r²SCAN predicts that the (11-20) facet of AlNbN2 in R-3m, no. 166 (4.3-Å-thick slab) has a surface energy per unit area of 2.92 J/m2.